DFT results

With PBEsol, we obtain for zinc(II) oxide (P6₃mc, hexagonal) (wurtzite-type, equal biaxial tensile strain parallel to (0001), out-of-plane lattice parameter optimized) an average in-plane true stress at 6.8% biaxial strain of 10.2 GPa, an average in-plane true stress at 7% biaxial strain of 9.76 GPa and an average in-plane true stress at 8% biaxial strain of 4.35 GPa. Calculations on a surface F atom (bonded to Hf; 0.4 Å below the adsorbate-free surface's top heavy atom; one of 2 alike) beside intact adsorbed benzotriazole on monoclinic HfO₂(1̄11) fluorinated to 18.3 F atoms/nm² (θ = 0.76 nm⁻²) with r²SCAN+rVV10 (remark: the surface is metastable, as it has a lower form; a bond of the surface opens) yield a d_F-Hf of 1.90 angstrom. Calculations on a lone Ir adatom at a step of V(110) whose edge runs along a close-packed row with transition-state theory on r²SCAN+rVV10 with PBEsol's prefactor (remark: this method missed its lab check on barriers; the program warned about an electronic state) yield a hopping rate per path along the step edge, at its foot, at 25 °C of 1800 s⁻¹, a hopping rate per path along the step edge, at its foot, at 100 °C of 110000 s⁻¹, a hopping rate per path along the step edge, at its foot, at 250 °C of 1.3e+07 s⁻¹ and a hopping rate per path along the step edge, at its foot, at 400 °C of 1.9e+08 s⁻¹. With PBEsol, we obtain for layered hexagonal (held flat) AlN with Mg on 8.33% of the cation sites and Si on 8.33% of the cation sites (clamped to the wurtzite phase's (0001) plane at +1% biaxial strain, one quasi-random Al40Mg4Si4N48 cell) (remark: not checked against measurements) an energy referenced to the wurtzite film of 310.2 meV per formula unit. With r²SCAN+rVV10, we obtain for a surface N atom (bonded to 5 Ta, and to Mo of the adsorbate; 0.6 Å below the adsorbate-free surface's top heavy atom) beside intact adsorbed MoOCl4 on clean c-TaN(100) with a distorted structure (θ = 0.65 nm⁻²) (remark: the thin slab distorts; the surface is metastable, as it has a lower form; partly dissociated, with a bond stretched by over 18%; at best metastable, as a reacted form is lower) a minimum bond distance r_min(N–Ta) of 2.21 angstrom, a maximum N–Ta bond length of 2.27 angstrom and a nitrogen–molybdenum bond distance to the adsorbate of 2.22 angstrom. With r²SCAN+rVV10 with HSE06 band edges + a hydrogenic model with r²SCAN's band mass, we obtain for Y_Pb in rock-salt lead(II) selenide (Fm3̄m, cubic) (under the most favourable growth conditions for the dopant, Δμ_Y = -3.49 eV and Δμ_Pb = 0 eV relative to the elemental phases) (remark: not checked against measurements) a formation energy (charge 0, Fermi level at VBM) of 0.06 eV. With r²SCAN+rVV10, we obtain for ZrO₂ (polar orthorhombic Pca2₁) doped with Mg on 6.25% of the cation sublattice and charge-balanced by vacancies on 3.12% of O sites (epitaxially strained to the (001) plane of the polar phase at +2% biaxial strain, in its own lowest-energy orientation, single Zr₃₀Mg₂O₆₂ SQS) (remark: not checked against measurements) a minimum pseudocubic lattice parameter of 5.011 angstrom, a pseudocubic lattice parameter bpc, with apc ≤ bpc ≤ cpc of 5.168 angstrom and a long-axis lattice parameter of the pseudocubic cell of 5.344 angstrom. With HSE06, we obtain for Al on Hf's site next to La on Hf's site in HfZrO4 (Pc) (an ordered alloy, in its lowest form at each charge) (remark: not checked against measurements) a charge-state -2 relaxation volume, Fermi level pinned to the valence band edge of 10.0 Å³, a relaxation volume of the defect with charge -2, electron chemical potential at the CBM of 6.5 Å³, a linear strain dependence of the formation energy under in-plane biaxial tension on (001), defect charge -2, Fermi level pinned at the valence band edge of -159 meV/% and a ∂E_form/∂ε for [100] uniaxial loading with free lateral relaxation, tensile strain positive, charge -2, Fermi energy at the VBM of -5 meV/%. With transition-state theory with Eckart tunneling on ωB97M-V//ωB97X-D3(BJ), we obtain for the abstraction reaction Br + Rh(Me-amd)(CO)₂ → HBr + Rh(CH₃NC(CH₂)NCH₃)(CO)₂ (gas phase) (Me-amd: N,N'-dimethylacetamidinate) (remark: not checked against measurements; the pair may be trapped as a complex) a log₁₀ reaction probability per collision (100 °C, high-pressure limit) of -9.9, a log₁₀ reaction probability per collision (200 °C, high-pressure limit) of -8.4, a log₁₀ reaction probability per collision (300 °C, high-pressure limit) of -7.4 and a log₁₀ reaction probability per collision (400 °C, high-pressure limit) of -6.7. Calculations on Si_Ge-Bi_Ge in germanium (at the measured lattice, charge +1, atom: Ge with 3 Ge at 2.44 Å and 1 Bi at 2.69 Å, 2.7 Å from the defect) with r²SCAN ΔSCF (remark: such values missed their lab check; one k-point can split like atoms by about 0.3 eV) yield a Ge 2p binding energy shift with respect to the pristine bulk of 0.36 eV, an initial-state term of ΔEB(Ge 2p) (defective minus perfect crystal) of 0.41 eV and a final-state term of the Ge 2p CLS (referenced to the defect-free bulk) of -0.05 eV. With r²SCAN+rVV10//rev-vdW-DF2, we obtain for MoBr₄(ads) on Mo₅Si₃(110) with Si termination (remark: the same calculation in rev-vdW-DF2 missed its lab check; some starts fell apart, so it may be short-lived) an adsorbate binding energy (negative = attractive) of -3.04 eV and a reaction energy of formation from solid molybdenum, gaseous HBr and gaseous H₂ of -4.26 eV. Calculations on HfO₂ (polar orthorhombic, No. 29) doped with Sc and P on 6.25% and 6.25% of the cation sites respectively (cell and ions relaxed to zero stress, single Hf₂₈Sc₂P₂O₆₄ SQS cell) with r²SCAN (remark: not checked against measurements) yield an average ion-clamped dielectric constant ε∞ of 4.57. With DD-PBE0 on HSE06 geometries, we obtain for Hf_Al-F_O in corundum (aluminium oxide) (charge -1, spin 1/2, about C1 symmetry, nucleus: Al with 5 O at 1.81 to 2.05 Å, 2.68 Å from the atom with the most spin) (remark: the isotropic part lacks core polarization) a ²⁷Al isotropic hyperfine coupling constant of 220 MHz and a ²⁷Al dipolar hyperfine coupling b (A∥ = a_iso + 2b) of 14.2 MHz. With LAK on r²SCAN geometries, we obtain for an O atom (neighbours Zn at 2.00 Å (which has 5 O), In at 2.09 Å (6 O), In at 2.12 Å (6 O); 2.66 Å from the defect) at an O vacancy (charge +2; the missing O was bonded to 4 In; nearest metals In at 2.0 Å, In at 2.5 Å, In at 2.9 Å, In at 3.0 Å and Zn at 3.2 Å) in amorphous In-Zn mixed oxide with a molar In-to-Zn ratio of 5:1 (remark: such values missed their lab check; a learned potential made the glass; includes a lasting rearrangement of the glass) a C_Q(¹⁷O) of -2.05 MHz and an asymmetry ηQ of the quadrupole coupling tensor of 0.73. Calculations on the etch step *RuF4 + *F → RuF5(g) (the Ru is an adatom, and takes F from the terrace) on RuAl(110) with 9.0 fluorine atoms per square nanometre on the terrace (1.00 nm² surface cell) with RPBE//r²SCAN+rVV10 (remark: not checked against measurements; includes a rearrangement of the surface; its electronic state is in doubt; other bonds change too; r2SCAN+rVV10's magnetism here may be an artefact; the open-shell product is less sure) yield an E_des(product) of 3.54 eV. Calculations on the reaction Mg-O + NH3 → Mg-NH2 + H-O of one molecule with one Mg-O bond in MgSiO₃ (amorphous) (single typical site, bond length 2.19 Å, first shell of target Mg: 6 O, of leaving O: 1 Si and 3 Mg, angles to the bond at O: 90°, 90°, 99°) with transition-state theory on r²SCAN+rVV10 (remark: not checked against measurements; a learned potential made the glass; other bonds change too; includes the molecule's move from another atom, where it may react more easily; leaves out any barrier to the bond's final parting; a higher saddle may lie on the way; no tunnelling or back reaction) yield a log10 of the frequency factor in s⁻¹ at 25 °C, zero-point term included of 15.7, a log10 of the frequency factor in s⁻¹ at 400 °C, zero-point term included of 14.2 and a log10 of the frequency factor in s⁻¹ at 900 °C, zero-point term included of 13.9.